Simulation summary

| compound | symmetry | case | theory | remark | result |
|---|---|---|---|---|---|
| (1 1 0) Cu2Ge3O8 surface | C2/m, #12 | 9.7 Å film | DFT-HSE06 | not the ground state | EA 4.79 eV |
| La4GeBiTe2 | P2/m, #10 | substitutional In on the Bi site, 1 in 4 | DFT (LDA) | doubtful: it includes the strain energy of another functional's geometry | energy of substitution 1.85 eV |
| (0 1 0) Mg2Pd3Zn4 surface | C2/m, #12 | 5.9 Å film | optB88-vdW | doubtful: it includes the strain energy of another functional's geometry | surface energy σ 1.44 J/m² |
| Sc5Pd4Au | P4/mmm | neutral Sc vacancy (site 2 of 3), 40-atom cell | r2SCAN+SOC | - | density of states within about 0.4 eV of the Fermi energy 0.644 states/eV per atom |